Computed values

With PBEsol, we obtain for BST 50/50 (BaSrTi2O6) (R3m) (-2% isotropic strain within the (0001) plane) (remark: doubtful) a shortest Sr–neighbor distance in the first coordination shell of 2.725 Å and a maximum first-shell Sr–neighbour separation r_max of 2.857 Å.